Calculated properties

At the PBEsol level, a freestanding sheet of InSbSeTe2 shows a computed energy band gap of 0.51 eV.